First-principles data

[r2SCAN meta-GGA] Sr3Pd4Al4 (Immm): mean atoms-in-molecules (AIM) charge on Sr = 1.32 e, mean atoms-in-molecules (AIM) charge on Pd = -1.98 e, mean atoms-in-molecules (AIM) charge on Al = 0.99 e
[r2SCAN meta-GGA] SrMgZn2Al2 (P-3m1): mean atoms-in-molecules (AIM) charge on Sr = 1.33 e, mean atoms-in-molecules (AIM) charge on Mg = 1.56 e, mean atoms-in-molecules (AIM) charge on Zn = -1.51 e, mean atoms-in-molecules (AIM) charge on Al = 0.07 e
[r2SCAN meta-GGA] In4PdMg5 (No. 123): mean atoms-in-molecules (AIM) charge on Mg = 1.47 e, mean atoms-in-molecules (AIM) charge on Pd = -2.04 e, mean atoms-in-molecules (AIM) charge on In = -1.33 e
[r2SCAN meta-GGA] Sc4GeSe3 (No. 65): mean atoms-in-molecules (AIM) charge on Sc = 1.61 e, mean atoms-in-molecules (AIM) charge on Ge = -1.98 e, mean atoms-in-molecules (AIM) charge on Se = -1.49 e
[r2SCAN+rVV10] C8H4Br2O2 (No. 15): mean atoms-in-molecules (AIM) charge on C = 0.23 e, mean atoms-in-molecules (AIM) charge on H = 0.14 e, mean atoms-in-molecules (AIM) charge on O = -1.15 e, mean atoms-in-molecules (AIM) charge on Br = -0.05 e
[r2SCAN meta-GGA] Mo4La3O16F (No. 2): mean atoms-in-molecules (AIM) charge on La = 2.32 e, mean atoms-in-molecules (AIM) charge on Mo = 2.74 e, mean atoms-in-molecules (AIM) charge on O = -1.07 e, mean atoms-in-molecules (AIM) charge on F = -0.81 e
[r2SCAN meta-GGA] IrWTa14 (No. 65): mean atoms-in-molecules (AIM) charge on Ta = 0.20 e, mean atoms-in-molecules (AIM) charge on W = -0.79 e, mean atoms-in-molecules (AIM) charge on Ir = -1.95 e
[r2SCAN+rVV10] C15H18O2 (P-1): mean atoms-in-molecules (AIM) charge on C = 0.09 e, mean atoms-in-molecules (AIM) charge on H = 0.06 e, mean atoms-in-molecules (AIM) charge on O = -1.24 e